r2SCAN+D4 predicts that a Gaᵢ (q = 0) center in In₃Ga₂AlAs₆ [Pm] (periodic cell with 24 atoms) has a calculated gap between filled and empty levels of 0.000 eV.

DSH predicts that Cl substituting for O (site 3 of 6) in Ca7CuPt2O12 [C2] (1 in 24) has a calculated gap between filled and empty levels of 3.950 eV, a net spin moment of the cell of 1 μB and a largest spin moment on one atom of 0.859 μB.

DFT (PBEsol) gives a Va_As (q = 0) center (site 3 of 6) in InGa₃Al₂As₆ [P1] (periodic cell with 24 atoms) a calculated gap between filled and empty levels of 0.000 eV.

HSE06 hybrid DFT gives a neutral Si vacancy (site 1 of 2) in SnGe11Si2 [Cm] (42-atom cell) (remark: doubtful: the moment doesn't fit the electron count, so bands are partly filled on this k-mesh) a calculated gap between filled and empty levels of 0.000 eV, a net spin moment of the cell of 1 μB and a largest spin moment on one atom of 0.119 μB.

DFT (PBEsol) predicts that As substituting for Te (next to 4 Hg) in CdHgSeTe [P-4m2] (1 in 8) has a calculated gap between filled and empty levels of 0.000 eV.

r2SCAN meta-GGA predicts that a Va_As (q = 0) center in RbPbAs [P6₃mc] (periodic cell with 24 atoms) has a calculated gap between filled and empty levels of 0.000 eV.

LC-ωPBE predicts that a Va_Ta (q = 0) center in VTaO₄ [I4₁md] (periodic cell with 36 atoms) has a calculated gap between filled and empty levels of 7.585 eV, a net spin moment of the cell of 7 μB and a largest spin moment on one atom of 1.646 μB.

DFT-LDA predicts that a neutral O interstitial in Ga6PAs3Sb2 [C222] (24-atom cell) has a calculated gap between filled and empty levels of 0.198 eV.

HSE06 hybrid DFT gives a neutral P interstitial in Ga6NP3As2 [Pm] (24-atom cell) a calculated gap between filled and empty levels of 0.000 eV.

DFT (PBEsol) gives a Va_As (q = 0) center in CsRb₂Au₃As₂ [R3̄m] (periodic cell with 32 atoms) a calculated gap between filled and empty levels of 0.000 eV.

DFT (PBEsol) predicts that an Y_Ag center in delafossite AgInO₂ (on 1 of 16 sublattice sites) has a calculated gap between filled and empty levels of 0.000 eV.

DFT (PBEsol) predicts that a Va_Sc (q = 0) center in ScAsS [P4/nmm] (periodic cell with 48 atoms) has a calculated gap between filled and empty levels of 0.000 eV.